Crystal	Symmetry	System	Theory	Remark	Result
CaInAlS$_{4}$	Cmcm	In$_{\mathrm{Al}}$[0] center, 28-atom cell	DD-RSH-CAM	-	theoretical maximum bandgap in the neighbourhood of the Fermi energy 3.224 eV; theoretical HOMO-LUMO energy gap ΔE$_{HL}$ 3.224 eV
Ca4Al6O13	I-43m	Nb substituting for Ca, 1 in 8	DD-RSH-CAM	-	theoretical maximum bandgap in the neighbourhood of the Fermi energy 3.179 eV; theoretical HOMO-LUMO energy gap ΔE$_{HL}$ 3.069 eV; net spin magnetic moment per cell 3 Bohr magnetons; maximum local spin moment 1.923 Bohr magnetons
Sc6IrO12	R-3	-	PBE0	doubtful	theoretical maximum bandgap in the neighbourhood of the Fermi energy 2.836 eV
InAlSe$_{3}$	Cmc2$_{1}$	Se$_{\mathrm{Al}}$[0] center, 30-atom cell	evGW@r2SCAN	-	theoretical maximum bandgap in the neighbourhood of the Fermi energy 1.126 eV; theoretical HOMO-LUMO energy gap ΔE$_{HL}$ 1.126 eV